First-principles data

r²SCAN gives a (0001)-oriented surface of Pt2 Si3 (space group P6_3/mmc, No. 194) a vacuum work function of 4.34 eV.

r²SCAN predicts that the (10-10) surface of V2PdN (space group P63/mmc) has a vacuum work function of 4.23 eV.

r²SCAN gives a (114)-oriented surface of Al3 Ti1 (space group I4/mmm, No. 139) a vacuum work function of 4.27 eV.

r²SCAN predicts that a (21-30)-oriented surface of Co1 Zn3 (space group P6_3/mmc, No. 194) has a vacuum work function of 4.40 eV.

r²SCAN predicts that the (001) surface of ZrInSn (space group I41/amd) has a vacuum work function of 3.78 eV.

r²SCAN gives a (100)-oriented surface of B1 Co1 Fe1 (space group Fmmm, No. 69) a vacuum work function of 5.04 eV.

r²SCAN predicts that a (112)-oriented surface of Ge5 Mn12 (space group I4/m, No. 87) has a vacuum work function of 4.24 eV.

r²SCAN gives a (100)-oriented surface of NaCl-type HfC a vacuum work function of 4.16 eV. As measured, it has a work function of 3.26 eV (single crystal, (100) face, emitter tip, from Fowler-Nordheim slope and energy distribution, field emission).

r²SCAN gives a (100)-oriented surface of Cs4 F12 Hg3 K1 (space group Im-3m, No. 229) a vacuum work function of 5.29 eV.

r²SCAN predicts that a (010)-oriented surface of Mn2 Pd3 (space group Cmcm, No. 63) has a vacuum work function of 4.19 eV.

r²SCAN gives a (102)-oriented surface of Fe2 Ir1 (space group I4/mmm, No. 139) a vacuum work function of 4.59 eV.

r²SCAN gives a (111)-oriented surface of Mo5 Nb1 (space group Cmmm, No. 65) a vacuum work function of 3.89 eV.